{"formula": "Ir diffusion along the (10-12)[1-210] symmetric tilt grain boundary in hcp Ru", "xc": "RPBE", "remark": "the same calculation in r2SCAN missed its lab check", "activation energy including any defect formation (along [1-210]) [eV]": 3.55, "activation energy including any defect formation (along [10-1-1]) [eV]": 3.97, "activation energy in the easiest direction minus the bulk's [eV]": -1.47, "activation energy in the easiest direction minus the bulk's, plus the segregation energy [eV]": -1.44}